Crystal	Space group	Case	Method	WF [eV]	observed
CaSi2	-	(11-20) film, about 8 Å thick, with Y for the outermost Ca	DFT-PBE	4.31	-
hexagonal dipalladium silicide(10-10) slab	-	16.7-Å-thick slab	DFT (r2SCAN)	4.72	Pd2Si (P-62m): work function 5.1 eV
rock-salt indium mononitride(001) slab	No. 225	7.0-Å-thick slab	DFT-PBEsol	4.33	-
NiZnS4	P21/c	(010) surface, 5.7 Å film	DFT (r2SCAN)	5.14	-